DFT results

formula; system; method; result
a 6-layer stack of WSe2 in AbA BcB CaC AbA CaC BcB stacking; sites lettered from the bottom, anions in capitals; r2SCAN+rVV10; "spacing between the facing atomic planes of layers 1 and 2 (from the bottom) 3.276 Å; spacing between the facing atomic planes of layers 2 and 3 (from the bottom) 3.267 Å; spacing between the facing atomic planes of layers 3 and 4 (from the bottom) 3.266 Å; spacing between the facing atomic planes of layers 4 and 5 (from the bottom) 3.266 Å; spacing between the facing atomic planes of layers 5 and 6 (from the bottom) 3.275 Å"
the reaction Ir(CH2CHCHCH2)(Cp)* → Ir(cyclo[CCHCHCHCH])(CH2CHCHCH2)* + H* on Ir(211) precovered with 7.7 NH per nm²; 1.82 nm² cell; RPBE//rev-vdW-DF2; energy of the transition state less that on the clean surface, both relative to the gas 3.64 eV